First-principles data

crystal  space group  functional  remark  result
HgAgPO4  Fdd2  DFT-r2SCAN  -  C44 12.9 GPa; C55 0.6 GPa; C66 33.4 GPa
In4NiEu  Cmcm  DFT-r2SCAN  -  C11 112 GPa; C12 31.3 GPa; C13 51.8 GPa; C22 107 GPa; C23 42.3 GPa; C33 88.1 GPa
Hf3CSb  Cmcm  DFT-r2SCAN  -  C44 77.0 GPa; C55 108 GPa; C66 122 GPa
Li2PtIn  F-43m  DFT-r2SCAN  -  C11 92.1 GPa; C12 74.9 GPa; C44 46.9 GPa
NbLa2CaO6  R-3  DFT-r2SCAN  -  C11 241 GPa; C12 105 GPa; C13 56.6 GPa; C33 170 GPa; C44 49.9 GPa; C14 -6.3 GPa
Ga3AuTi2  Imm2  DFT-r2SCAN  -  C11 240 GPa; C12 74.0 GPa; C13 116 GPa; C22 195 GPa; C23 75.5 GPa; C33 241 GPa
VScSbO6  C2/c  r²SCAN+U  -  C11 341 GPa; C12 158 GPa; C13 117 GPa; C22 315 GPa; C23 113 GPa; C33 217 GPa
In2MgTe4  I-4  r²SCAN+rVV10  -  C11 37.5 GPa; C12 20.5 GPa; C13 22.8 GPa; C33 41.3 GPa; C44 20.9 GPa; C66 20.0 GPa
YScAgZn  F-43m  DFT-r2SCAN  -  C11 103 GPa; C12 62.3 GPa; C44 40.2 GPa
BaLaAuSeS2  Cmcm  r²SCAN+rVV10  elastically unstable  C11 111 GPa; C12 41.0 GPa; C13 20.3 GPa; C22 68.4 GPa; C23 27.6 GPa; C33 88.4 GPa
Cr2BiSbO8  Cmmm  r²SCAN+U  -  C11 469 GPa; C12 16.1 GPa; C13 134 GPa; C22 392 GPa; C23 145 GPa; C33 428 GPa
Cd4MgO5  I4/mmm  DFT-r2SCAN  -  C11 233 GPa; C12 107 GPa; C13 110 GPa; C33 225 GPa; C44 59.5 GPa; C66 56.1 GPa